Calculated properties

α-cristobalite SiO2(101) with 4.9 single silanols per nm², band of the Si-O stretch of O bonded to Hf and Si (mixed with the Hf-O stretch of O bonded to Hf and Si; one mode per cell) at the reacting site before the step Hf-O-H* + ZrCl4 → Hf-O-ZrCl3* + HCl (earlier: HfCl4 binds at O-H and loses Cl as HCl, then H2O replaces the grafted group's Cl with OH, releasing HCl (three times)), 1.6 nm² cell | PBEsol (remark: not checked against measurements; rough, from few k-points) | IIR per cell (in-plane, x + y): 32 km/mol
otherwise hydrogen-saturated 2×1 silicon (001) surface, band of the bend of SiH bonded to three Si (4 modes per cell) at the reacting site after the step Cl* + H* → HCl(g) (with one atom from each of two neighbouring top atoms that aren't dimerised (SiH-Cl and SiH-H); each site atom also has an outer H), 2.4 nm² cell | r2SCAN+rVV10 (remark: not checked against measurements; this method's intensities are noisy on Si and Ge, and weak ones by twofold or more; the product may have lower forms) | IR intensity per cell from the dynamic dipole normal to the surface: 0.7 km/mol